Computed values

According to r²SCAN+rVV10, Br2 adsorbed on Si(111), with one H on each top Si atom (coverage 0.87 per nm², intact) (remark: at best metastable, as a reacted form is lower in r2SCAN+rVV10) has a shortest Br-H bond length between adsorbate and surface of 2.09 Å and a maximum adsorption-induced Br–Br bond length change of 0.070 Å.